- Hf2TeSeS2, sheet, +0.5% biaxial strain in its plane: r2SCAN meta-GGA electron effective mass 0.43 m_e
- cubic perovskite SrZrO3: SCAN electron effective mass 0.53 m_e
- Ba3Hf2SnO9 [P4/mmm]: DFT (PBE) electron effective mass 0.42 m_e
- monoclinic SrC2, uniaxial strain ε = -2% along [001]: optB88-vdW electron effective mass 0.49 m_e
- SrGeO2, sheet: DFT (PBE) electron effective mass 1.17 m_e
- HgZnSeTe [P3m1]: mBJ electron effective mass 0.10 m_e
- YLuTa2O8 [P2], +1.2% biaxial strain in the (010) plane: SCAN electron effective mass 1.89 m_e
- HgHF [F-43m]: DFT (PBE) electron effective mass 0.24 m_e
- SnSi4C5 [R3m]: DFT-LDA electron effective mass 0.35 m_e
- P2Se5 [Fdd2], -1.2% biaxial strain in the (100) plane: optB88-vdW (remark: doubtful: the gap is so narrow that the bands may be inverted) electron effective mass 0.98 m_e
- Na2HgI4 [I-4], +2% biaxial (001) strain at constant perpendicular cell length: DFT (PBE) electron effective mass 0.73 m_e
- Pb2HfTiO6 [I4mm]: rev-vdW-DF2 (remark: doubtful) electron effective mass 0.88 m_e
- PbCdSSe [P3m1], uniaxial strain ε = +0.5% along [11-20]: r2SCAN meta-GGA (remark: doubtful) electron effective mass 0.28 m_e
- CdZn3S3Se [R3m]: r2SCAN meta-GGA electron effective mass 0.17 m_e
- HfSi2O6 [C222], -2.4% biaxial strain in the (100) plane, other dimensions held: WC electron effective mass 0.56 m_e
- WMoS3Se [Cm], +1.5% biaxial (100) strain at constant perpendicular cell length: r2SCAN+D3(BJ) (remark: doubtful) electron effective mass 0.55 m_e